Q: What does ωB97M-V with measured sublimation enthalpies give for W(s) formation from W(CO)6(g) and 4 CH3CH2OH(g) with 6 CH3CHO(g) and 2 CO2(g) as by-products (remark: this method missed its lab check)?
A: The 298 K reaction enthalpy is 0.33 eV.

Task: estimate the CCSD(T) with measured sublimation enthalpies and rev-vdW-DF2's formation energy of the solid result for the reaction Sc(Me-amd)Cp2(g) + 2 SiHCl3(g) → ScSi(s) + SiCl4(g) + 5/2 CpH(g) + 1/4 C2H2(g) + HCN(g) + 5/4 H2(g) + 1/2 N2(g) + 2 HCl(g) (Me-amd: N,N'-dimethylacetamidinate).
Answer: 298 K reaction enthalpy 6.72 eV

Task: estimate the ωB97M-V with measured sublimation enthalpies result for the reaction MoCp(CO)2(NO)(g) + 8/3 O3(g) → Mo(s) + 4 CO2(g) + 3 CO(g) + 5/2 H2(g) + 1/2 N2(g) (remark: this method missed its lab check).
Answer: 298 K reaction enthalpy -22.81 eV